Calculated properties

MACE-MPA-0 (machine-learned potential) run on WMoCAl (space group P3m1) finished: atomic volume = 13 Å³ per atom